pristine RuAl(110), surface Ru atom (bonded to 6 Al and 4 Ru, and to Si of the adsorbate; level with the adsorbate-free surface's top heavy atom) beside reacted SiI4 (split into ISi (on Ru) and 3 × I (on Ru)), coverage 1.00 per nm²; r2SCAN+rVV10 (remark: other products may be lower); shortest bond length Ru-Al 2.54 Å; longest bond length Ru-Al 2.60 Å; shortest bond length Ru-Ru 2.96 Å; longest bond length Ru-Ru 3.04 Å; bond length Ru-Si (to the adsorbate) 2.21 Å